| Crystal | Case | Theory | Remark | ε(+1/-1) − E_VBM, In0.5Ga0.5As [eV] |
|---|---|---|---|---|
| interstitial H near the interface of Al2O3 on As-terminated In0.5Ga0.5As(001) | 1.3 Å inside In0.5Ga0.5As from interface 2 between its bottom As-terminated (001) surface and Al2O3, bound to 1 As in the +1 charge state and 1 As in the -1 state | TASK | one site in one model; not converged with the cell's size; the same calculation in HSE06 missed its lab check | 0.76 |